| Crystal | Symmetry | Functional | Result |
|---|---|---|---|
| MgCdTe2 (magnesium cadmium telluride) | R3m | DFT-PBE | ρ_calc 4.604 g cm⁻³; mean NN distance 2.831 Å; cell parameter a 4.646 Å; unit-cell parameter c 22.69 Å; average nearest-neighbor distance at the 4-coordinate Te site 2.842 Å |
| K2HgAs (potassium mercury arsenide) | P6_3/mmc | DFT-PBEsol | ρ_calc 4.774 g cm⁻³; mean NN distance 3.228 Å; cell parameter a 5.193 Å; unit-cell parameter c 10.54 Å; average nearest-neighbor distance at the 3-coordinate Hg site 2.998 Å |